First-principles data

The band of the umbrella of CH3 bonded to C (2 modes per cell) at the reacting site after the step AlMe2(OiPr) → AlMe(OiPr)* + Me* on uncovered (110) face of molybdenum (slab model with a cell area of 1.1 nm²) was studied in r2SCAN+rVV10 (remark: not checked against measurements; the product may have lower forms), where its IIR per cell (E ⊥ surface) equals 7.7 km/mol.